Computed values

PET-MAD-S 1.6 (machine-learned potential) gives HfAg3LiTe4 (P-43m) a Hill-averaged shear modulus GH of 11.90 GPa, a Young's modulus (Voigt–Reuss–Hill average) of 31.48 GPa, a second-order elastic constant C11 of 45.33 GPa, a second-order elastic constant C12 of 21.60 GPa, a second-order elastic constant C44 of 11.93 GPa and an isotropic Poisson ratio (VRH) of 0.322.

SevenNet-l3i5 (machine-learned potential) gives CdCu2Se4 (I41/a) (remark: doubtful: it relaxed to a cell whose proportions differ from the given one's by over 8%) a formation energy per atom of -0.14 eV/atom.

PET-OMat-S+D3(BJ) (machine-learned potential) gives NiPt2Zr3Ge3 (P3m1) a V/N of 18.4 Å^3/atom.

WC gives langasite-type Ca3Al3Si2NbO14 (remark: doubtful: it includes the strain energy of another functional's geometry) a formation energy per atom of -3.13 eV/atom.